Within GGA-PBEsol, MnIr<sub>3</sub>Al<sub>2</sub> (space group P-3m1) (at 15 gigapascals) is found to have a magnetic moment per atom of 0.7 Bohr magnetons per atom.